Calculated properties

* Ta-doped 2H-MoS₂ (P63/mmc) with 3.12% of Mo sites substituted (5.8×10²⁰ cm⁻³), ordered uncharged dopants in a bulk layered crystal, r2SCAN+rVV10-optimized lattice of the undoped material, spin-orbit effects ignored: HSE06 on r2SCAN+rVV10 geometries (remark: not checked against measurements) root-mean-square matrix element for hole scattering by dopants, multiplied by the cell volume, at wavevector transfer 0.57 Å⁻¹ and 0.48 eV from the band edge 110 eV Å³